| crystal | case | method | remark | result |
|---|---|---|---|---|
| amorphous In-Ga-Zn-O (In:Ga:Zn = 1:1:2) | Zn atom (neighbours O at 1.93, 1.94, 1.96 and 2.11 Å; nearest metal Ga at 2.89 Å), defect-free, quenched sample 4 | LAK ΔSCF on r2SCAN geometries | not checked against measurements; a learned potential made the glass | Zn 2p core-level shift (CLS) from the mean Zn binding energy in the pristine film -0.40 eV |
| underdense amorphous InGaZnO$_4$ of density 5.53 g/cm³ | Zn atom (neighbours O at 1.89, 1.93, 1.94 and 2.19 Å; nearest metal Ga at 2.77 Å; 2.83 Å from the defect) at an O vacancy (charge +2; the missing O was bonded to 1 In, 2 Ga and 1 Zn; nearest metals Ga at 2.1 Å, Ga at 2.2 Å, In at 2.5 Å, Zn at 2.8 Å and Ga at 3.7 Å) | r2SCAN ΔSCF | not checked against measurements; a learned potential made the glass; without the cell's charged background, about 0.2 eV higher per unit of positive charge | Zn 2p core-level shift (CLS) from the mean Zn binding energy in the pristine film 0.61 eV |
| a-GaZnO (Ga:Zn = 1:2) | Zn atom (with a share of the trapped electrons; neighbours O at 2.01, 2.04 and 2.08 Å; nearest metal Zn at 2.50 Å; 1.87 Å from the defect) at an O vacancy holding one H (charge -1; as H on metal; the missing O was bonded to 4 Zn; nearest metals Zn at 1.6 Å, Zn at 1.8 Å, Zn at 1.9 Å, Zn at 2.1 Å and Zn at 2.9 Å) | LAK ΔSCF on r2SCAN geometries | not checked against measurements; a learned potential made the glass; it may ionize in a larger cell; metals trap two of the electrons, and in HSE06 such forms are almost never as stable as charge +1; without the cell's charged background, about 0.2 eV higher per unit of positive charge | Zn 2p core-level shift (CLS) from the mean Zn binding energy in the pristine film -0.30 eV |
| amorphous In-Ga-Zn-O (In:Ga:Zn = 4:2:3) | Zn atom (neighbours O at 1.91, 1.92, 2.02 and 2.02 Å; nearest metal In at 2.88 Å), defect-free, quenched sample 1 | LAK ΔSCF on r2SCAN geometries | not checked against measurements; a learned potential made the glass | Zn 2p core-level shift (CLS) from the mean Zn binding energy in the pristine film 0.16 eV |
| amorphous In-Zn oxide (In:Zn = 1:3) | Zn atom (neighbours O at 1.97, 1.99 and 2.03 Å; H at 1.59 Å; nearest metal Zn at 2.75 Å; 1.59 Å from the defect) at an O vacancy holding one H (charge -1; as H on metal; the missing O was bonded to 1 In and 3 Zn; nearest metals Zn at 1.5 Å, Zn at 1.7 Å, Zn at 1.8 Å, Zn at 2.6 Å and Zn at 2.9 Å) | LAK ΔSCF on r2SCAN geometries | not checked against measurements; a learned potential made the glass; metals trap two of the electrons, and in HSE06 such forms are almost never as stable as charge +1; without the cell's charged background, about 0.2 eV higher per unit of positive charge | Zn 2p core-level shift (CLS) from the mean Zn binding energy in the pristine film -0.12 eV |
| amorphous Al$_2$O$_3$/amorphous In$_3$GaZn$_2$O$_8$ heterostructure | Zn atom (bonded to 3 O at 1.86 to 2.05 Å; 2.5 Å from the defect's centre; 1.9 Å into the amorphous In3GaZn2O8 from the interface) at an O vacancy with added F (charge +1; 2.6 Å into the amorphous In3GaZn2O8 from the interface) in a stack | PBEsol ΔSCF on HSE06 geometries | atoms' shifts narrowly missed their lab check; one small model of the interface | Zn 2p BE shift vs. the same atom without the defect 0.62 eV; initial-state contribution to the Zn 2p core-level shift relative to the same atom without the defect 0.69 eV; final-state term of ΔE$_B$(Zn 2p) relative to the same atom in the defect-free model -0.07 eV |
| amorphous Ga-Zn oxide (Ga:Zn = 1:1) | Zn atom (with a share of the trapped electrons; neighbours O at 1.94, 2.03 and 2.20 Å; nearest metal Ga at 2.57 Å; 1.75 Å from the defect) at an O vacancy (charge 0; the missing O was bonded to 2 Ga and 2 Zn; nearest metals Zn at 1.7 Å, Ga at 1.8 Å, Ga at 1.8 Å, Zn at 2.6 Å and Zn at 3.1 Å) | r2SCAN ΔSCF | not checked against measurements; a learned potential made the glass | Zn 2p core-level shift (CLS) from the mean Zn binding energy in the pristine film 0.40 eV |
| amorphous In-Ga-Zn oxide (In:Ga:Zn = 2:1:1) | Zn atom (neighbours O at 1.90, 1.91 and 2.02 Å; H at 1.70 Å; nearest metal In at 2.97 Å; 1.7 Å from the defect) at an O vacancy holding one H (charge +1; as H on metal; the missing O was bonded to 3 In and 1 Zn; nearest metals Zn at 1.9 Å, In at 2.2 Å, In at 2.4 Å, In at 2.6 Å and In at 3.5 Å) | LAK ΔSCF on r2SCAN geometries | not checked against measurements; a learned potential made the glass; without the cell's charged background, about 0.2 eV higher per unit of positive charge | Zn 2p core-level shift (CLS) from the mean Zn binding energy in the pristine film 0.36 eV |